Calculated properties

CaSbO3 (space group C2/m) by r2SCAN -> m_e* 0.43 m0